Q: What does PET-OMAD-S (machine-learned potential) give for SrBeSbH [P3m1]?
A: The lowest zone-center optical phonon frequency (negative if imaginary) is 124.0 cm^-1.

Task: estimate the r2SCAN+rVV10 result for Lu2Zn2AsSbO2 [P4mm].
Answer: mean atomic volume 17.4 Å³ per atom

Task: estimate the GGA-PBEsol result for SrGa2O4 (strontium gallate) [P21].
Answer: Debye temperature from elastic wave velocities 376.8 K

Task: estimate the r²SCAN result for Cs3PS3 [R3m] (remark: without LO-TO splitting).
Answer: highest-frequency Γ mode without LO–TO splitting 446 cm^-1